Task: estimate the DFT-r2SCAN result for Bi8Te3 (space group R-3m) (-1.5% biaxial strain in the (0001) plane, other dimensions held).
Answer: average nearest-neighbor distance 3.073 Å, shortest Bi–neighbor distance in the first coordination shell 3.040 Å and distance from bismuth to the furthest atom in its first coordination sphere 3.257 Å

Task: estimate the DFT-PBEsol result for UPtIn (space group P6̄2m, #189) (+4.5% equibiaxial strain in (101̄0), other strain components zero).
Answer: average nearest-neighbor distance 2.900 Å, shortest U–neighbor distance in the first coordination shell 3.043 Å and distance from uranium to the furthest atom in its first coordination sphere 3.465 Å

Task: estimate the DFT-HSE06 result for Mg₂HfTiN₄ (space group P1̄, #2) (ordered, space group P2/m) (remark: doubtful: the cells may differ in a second way, such as a distortion that only some of them made, so their differences needn't come from the stated change).
Answer: average nearest-neighbor distance 2.142 Å

Q: What does DFT-PBEsol give for CeSeF (space group P4/nmm, #129) (with the lattice vectors of CeSF)?
A: The average nearest-neighbor distance is 2.615 Å and the mean distance between the selenium site and the 13 closest atoms is 3.119 Å.

Task: estimate the r2SCAN+D3(BJ) result for ReSSe (space group Pm, #6) (with the lattice vectors of WSSe).
Answer: average nearest-neighbor distance 2.425 Å and mean distance between the rhenium site and the 6 closest atoms 2.472 Å

Task: estimate the DFT-r2SCAN result for Ag₇In (space group Fmmm, #69) (with the lattice vectors of Ag₇Al).
Answer: average nearest-neighbor distance 2.860 Å and mean distance between the indium site and the 12 closest atoms 2.892 Å

Q: What does DFT-PBEsol give for Fe4CoGa5 (space group P4/mmm) (+2% biaxial strain in the (001) plane, other dimensions held)?
A: The average nearest-neighbor distance is 2.500 Å, the shortest Co–neighbor distance in the first coordination shell is 2.503 Å and the distance from cobalt to the furthest atom in its first coordination sphere is 2.503 Å.

Task: estimate the DFT-HSE06 result for Ba₂PbTe₃ (space group P3̄m1, #164) (+2% equibiaxial strain in (0001), other strain components zero).
Answer: average nearest-neighbor distance 3.456 Å, shortest Te–neighbor distance in the first coordination shell 3.377 Å and distance from tellurium to the furthest atom in its first coordination sphere 3.538 Å

Task: estimate the DFT-r2SCAN result for Hf₂PdSi₂ (space group C2/m, #12) (with the lattice vectors of Hf₂CoSi₂).
Answer: average nearest-neighbor distance 2.447 Å and mean distance between the palladium site and the 4 closest atoms 2.374 Å

Task: estimate the DFT-r2SCAN result for AuAgO₂ (space group R3̄m, #166) (with the lattice vectors of ScAgO₂).
Answer: average nearest-neighbor distance 2.069 Å and mean distance between the gold site and the 6 closest atoms 2.134 Å

Task: estimate the DFT-r2SCAN result for In₄GaScN₆ (space group P3, #143) (with the lattice vectors of In₄GaAlN₆).
Answer: average nearest-neighbor distance 2.028 Å and mean distance between the scandium site and the 4 closest atoms 2.084 Å

Task: estimate the DFT-PBEsol result for CsCrSO6 (space group P312) (spins 120° spiral).
Answer: average nearest-neighbor distance 1.840 Å

Q: What does HSE06+D3 give for OsHBr₂Cl₄ (space group C2/m, #12) (-3% equibiaxial strain in (100), other strain components zero)?
A: The average nearest-neighbor distance is 2.052 Å, the shortest Cl–neighbor distance in the first coordination shell is 2.269 Å and the distance from chlorine to the furthest atom in its first coordination sphere is 2.269 Å.

Q: What does r2SCAN+D3(BJ) give for C₄N₅Se₃ (space group P1̄, #2) (with the lattice vectors of C₄N₅S₃)?
A: The average nearest-neighbor distance is 1.474 Å and the mean distance between the selenium site and the 2 closest atoms is 1.813 Å.

Task: estimate the DFT-PBEsol result for Pd2CoNi4 (space group Imm2) (on the lattice of Fe2CoNi4).
Answer: average nearest-neighbor distance 2.366 Å and mean distance between the palladium site and the 12 closest atoms 2.499 Å

Q: What does DFT-PBEsol give for NdNb₂Al₄ (space group I4/mmm, #139) (remark: doubtful)?
A: The average nearest-neighbor distance is 2.732 Å, the a-axis length is 6.957 Å, the unit-cell parameter c is 5.330 Å and the mean distance between the neodymium site and the 20 closest atoms is 3.403 Å.

Q: What does DFT-PBEsol give for RbAuTeSe₂ (space group C2/c, #15) (with the lattice vectors of CsAuTeSe₂)?
A: The average nearest-neighbor distance is 2.685 Å and the mean distance between the rubidium site and the 9 closest atoms is 3.715 Å.

Task: estimate the DFT-HSE06 result for Sr2CaMgCl8 (space group Cmmm) (+2% biaxial strain in the (100) plane, other dimensions held).
Answer: average nearest-neighbor distance 2.667 Å, shortest Cl–neighbor distance in the first coordination shell 2.545 Å and distance from chlorine to the furthest atom in its first coordination sphere 2.987 Å

Q: What does DFT-r2SCAN give for W (space group Im3̄m, #229) (-2.25% strain along the [111] axis, no transverse cell relaxation)?
A: The average nearest-neighbor distance is 2.686 Å, the shortest W–neighbor distance in the first coordination shell is 2.686 Å and the distance from tungsten to the furthest atom in its first coordination sphere is 2.741 Å.

Q: What does DFT-r2SCAN give for L12 TaCo₃ (space group Pm3̄m, #221) (shear strain of +2.25% between the [001] and [110] directions)?
A: The average nearest-neighbor distance is 2.527 Å, the shortest Ta–neighbor distance in the first coordination shell is 2.527 Å and the distance from tantalum to the furthest atom in its first coordination sphere is 2.568 Å.

Q: What does DFT-r2SCAN give for MgBi (space group P63/mmc) (on the lattice of LiBi)?
A: The average nearest-neighbor distance is 2.790 Å and the mean distance between the magnesium site and the 8 closest atoms is 2.849 Å.

Q: What does DFT-r2SCAN give for Zn₇HgSe₇Te (space group P3m1, #156) (with the lattice vectors of Cd₇HgSe₇Te)?
A: The average nearest-neighbor distance is 2.634 Å and the mean distance between the zinc site and the 4 closest atoms is 2.670 Å.

Task: estimate the r2SCAN+rVV10 result for MoTa₂Se₃Te₃ (space group P3m1, #156) (with the lattice vectors of MoPt₂Se₃Te₃).
Answer: average nearest-neighbor distance 2.681 Å and mean distance between the tantalum site and the 6 closest atoms 2.668 Å

Q: What does DFT-r2SCAN give for Cd₄HgTe₂Se₃ (space group Cm, #8) (+3% equibiaxial strain in (100), other strain components zero)?
A: The average nearest-neighbor distance is 2.745 Å, the shortest Hg–neighbor distance in the first coordination shell is 2.742 Å and the distance from mercury to the furthest atom in its first coordination sphere is 2.776 Å.

Task: estimate the DFT-r2SCAN result for HfMoZr₄N₆ (space group Pm, #6) (+2.4% strain along the [001] axis, no transverse cell relaxation).
Answer: average nearest-neighbor distance 2.248 Å, shortest Zr–neighbor distance in the first coordination shell 2.249 Å and distance from zirconium to the furthest atom in its first coordination sphere 2.387 Å

Task: estimate the DFT-r2SCAN result for Si₂CGe (space group Cmm2, #35) (+3% strain along the [001] axis, no transverse cell relaxation).
Answer: average nearest-neighbor distance 2.080 Å, shortest C–neighbor distance in the first coordination shell 1.951 Å and distance from carbon to the furthest atom in its first coordination sphere 2.087 Å

Task: estimate the DFT-PBEsol result for PrVOSe2 (space group C2/m) (-1.5% biaxial strain in the (001) plane, other dimensions held).
Answer: average nearest-neighbor distance 2.292 Å, shortest V–neighbor distance in the first coordination shell 1.945 Å and distance from vanadium to the furthest atom in its first coordination sphere 2.521 Å

Task: estimate the HSE06+D3 result for C16H10HgN4S4 (space group C2) (-2.4% biaxial strain in the (001) plane, other dimensions held).
Answer: average nearest-neighbor distance 1.257 Å, shortest S–neighbor distance in the first coordination shell 1.631 Å and distance from sulfur to the furthest atom in its first coordination sphere 1.720 Å

Q: What does DFT-PBEsol give for Mg₃Sc₂Co₂ (space group C2/m, #12) (with the lattice vectors of Mg₃Y₂Co₂)?
A: The average nearest-neighbor distance is 2.558 Å and the mean distance between the scandium site and the 15 closest atoms is 3.200 Å.

Task: estimate the DFT-PBEsol result for Mn₃P (space group I4̄, #82) (+1.6% strain along the [001] axis, no transverse cell relaxation) (remark: doubtful).
Answer: average nearest-neighbor distance 2.248 Å, shortest Mn–neighbor distance in the first coordination shell 2.221 Å and distance from manganese to the furthest atom in its first coordination sphere 2.811 Å

Task: estimate the DFT-r2SCAN result for CsTaSb₂O₈ (space group C2/m, #12) (with the lattice vectors of CsTaAs₂O₈).
Answer: average nearest-neighbor distance 1.964 Å and mean distance between the antimony site and the 4 closest atoms 1.874 Å

Q: What does DFT-r2SCAN give for HfPd₂Te₃Se₃ (space group P3m1, #156) (with the lattice vectors of PtPd₂Te₃Se₃)?
A: The average nearest-neighbor distance is 2.636 Å and the mean distance between the hafnium site and the 6 closest atoms is 2.767 Å.